According to r2SCAN+rVV10, tetragonal ZrOS (P4/nmm) has a ΔH_f of -2.84 eV atom⁻¹.
At the r2SCAN level, NdAgO₂ (#166) shows a ΔH_f of -2.31 eV atom⁻¹.
According to r2SCAN, MgCd3O4 (Cmmm) has a ΔH_f of -1.62 eV atom⁻¹.
According to r2SCAN, K₂CdOsO₆ (#225) has a ΔH_f of -1.43 eV atom⁻¹.